| crystal | system | theory | remark | mean energy of the lowest majority-spin Ce f level in the conduction band (above the valence band edge) [eV] | bottom of the lowest majority-spin Ce f level in the conduction band (above the valence band edge) [eV] | top of the lowest majority-spin Ce f level in the conduction band (above the valence band edge) [eV] | filling of the lowest majority-spin Ce f level in the conduction band [%] | share on Ce of the lowest majority-spin Ce f level in the conduction band [%] |
|---|---|---|---|---|---|---|---|---|
| c-SrTiO3:Ce (Pm-3m) with Ce_Sr on 6.25% of Sr sites, 1.0×10²¹ cm⁻³ | periodic array of neutral dopants, at the undoped r2SCAN lattice, no spin-orbit coupling | DFT-r2SCAN | not checked against measurements; forms that distort the whole host were lower | 2.93 | 2.91 | 2.95 | 0.0 | 94 |